Task: estimate the HSE result for the Ti-vacancy pair (Ti_Mg–V_O) in rocksalt MgO (charge-state-specific ground-state geometry) (remark: the supercell may bias an open shell's anisotropy; not checked against measurements).
Answer: shift of the defect formation energy on -1.5% hydrostatic volume change, q = -1, Fermi level pinned at the valence band maximum 128 meV, shift of the defect formation energy on +1.5% hydrostatic volume change, q = -1, Fermi level pinned at the valence band maximum -129 meV, formation energy relative to the unstrained crystal at -2% biaxial strain in the (001) plane, most stable orientation, defect charge -1, Fermi energy at the valence band edge 113 meV, formation energy relative to the unstrained crystal at +2% biaxial strain in the (001) plane, most stable orientation, defect charge -1, Fermi energy at the valence band edge -386 meV, strain-induced shift in formation energy for the lowest-energy defect orientation, uniaxial stress along [110], -1% strain, q = -1, EF = E_VBM 8 meV and strain-induced shift in formation energy for the lowest-energy defect orientation, uniaxial stress along [110], +1% strain, q = -1, EF = E_VBM -131 meV

Q: What does r2SCAN+rVV10 give for a Cl atom (bonded to 3 Co of the surface) of adsorbed atomic Cl on bare Co(0001) (coverage 1.19 per nm²)?
A: The distance from adsorbate Cl to the bonded surface Co atom is 2.33 angstrom and the height above the topmost non-hydrogen atom of the adsorbate-free surface is 1.9 angstrom.